Computed values

Calculations on HfZr2S4Se2 (space group P-3m1) with rVV10 (remark: without LO-TO splitting) yield a maximum zone-center phonon frequency (no LO-TO splitting) of 317 1/cm.

With LDA, we obtain for Ga<sub>2</sub>ScLa (space group P4/mmm) (remark: without LO-TO splitting) a maximum zone-center phonon frequency (no LO-TO splitting) of 206 1/cm.